{"compound": "MoTe2", "system": "2D sheet, two layers, parallel, Te over a hollow", "method": "rev-vdW-DF2", "remark": "doubtful", "EA [eV]": 4.0}
{"compound": "GaInS2", "system": "2D sheet, two layers, parallel, S over In", "method": "PBE+rVV10L", "remark": "doubtful", "EA [eV]": 5.0}
{"compound": "S2Sn", "system": "2D sheet, two layers, parallel, S over S", "method": "optB88-vdW", "EA [eV]": 5.6}
{"compound": "SSeW", "system": "2D sheet, two layers, turned 180°, S over W", "method": "LDA", "remark": "doubtful", "EA [eV]": 3.6}